LDA predicts that aluminium (R-3m) (P = 5 GPa) (remark: doubtful: it includes the strain energy of another functional's geometry) has an enthalpy difference with respect to bcc of -87.67 meV atom⁻¹.